Computed values

crystal, symmetry, theory, remark, result, observed
WV2SiC4, P3m1, r²SCAN, -, lowest q = 0 optical phonon frequency ν_opt (minus sign if imaginary) 88.00 cm-1, -
Pt, Fm-3m, optB86b-vdW, -, mean density of states in a window of roughly ±0.2 eV centred on EF 1.859 states/eV per atom; mean Fermi speed 4.132 10⁵ m/s; direction-averaged Drude plasma frequency 8.628 eV; (ρλ)_avg over directions 3.541 10⁻¹⁶ Ω m², "plasma energy 6.6 eV (300 K, infrared Drude fit)"
Sr2MnI6, P-31m, r2SCAN+rVV10, -, theoretical density 4.384 g/cm^3; ⟨dNN⟩ 3.019 angstrom; cell parameter a 7.870 angstrom; unit cell dimension c 7.002 angstrom; Sr-site bond length averaged over the 6 nearest neighbours 3.263 angstrom, -
Si3GeSn2, I-4m2, PBEsol, doubtful: the gap is so narrow that the bands may be inverted, direction-averaged hole mass mh (harmonic mean) 0.082 m_0, -
Y2InCu3O6, C2/m, r²SCAN, -, static k value 10.0, -
AlIn6N7, R3m, GW (G0W0 from r2SCAN), -, computed Eg^dir 0.420 eV, -
GaInAg2TeSe3, P1, HSE06, -, "highest phonon frequency at q = 0 for the cell used in the calculation 233.2 cm-1; energy of mixing ΔE_mix (reference states: Ag2In2TeSe3 and Ag2Ga2TeSe3, both in space group C2) 0.751 meV per atom", -
TiSrN2, P4/nmm, PBEsol, -, V/N 14.2 Å3/atom, -